Calculated properties

GaCrO3 [C2/c, no. 15] | r2SCAN | degree of elongation of the equilibrium particle shape: 1 | ECS flatness: 1.378 | Wulff area fraction of the main facet family: 24 % | Wulff-shape surface energy Σγ_hkl A_hkl/ΣA_hkl: 1.55 J/m2 | formation energy of a 5 nm nanoparticle: -2.119 eV per atom | equilibrium morphology sphericity: 0.92
Ni2Be [I4/mmm, no. 139] | r2SCAN | degree of elongation of the equilibrium particle shape: 1 | ECS flatness: 1.03 | Wulff-shape surface energy Σγ_hkl A_hkl/ΣA_hkl: 2.51 J/m2 | formation energy of a 5 nm nanoparticle: -0.092 eV per atom | equilibrium morphology sphericity: 0.94
Mn3Al9Ge [P63/mmc, no. 194] | r2SCAN | degree of elongation of the equilibrium particle shape: 1 | ECS flatness: 1 | Wulff area fraction of the main facet family: 36 % | Wulff-shape surface energy Σγ_hkl A_hkl/ΣA_hkl: 1.302 J/m2 | formation energy of a 5 nm nanoparticle: -0.026 eV per atom | equilibrium morphology sphericity: 0.98
Ba2ThO4 [Pbam, no. 55] | r2SCAN | degree of elongation of the equilibrium particle shape: 1.07 | ECS flatness: 1.075 | Wulff area fraction of the main facet family: 33 % | Wulff-shape surface energy Σγ_hkl A_hkl/ΣA_hkl: 0.75 J/m2 | formation energy of a 5 nm nanoparticle: -3.281 eV per atom | equilibrium morphology sphericity: 0.93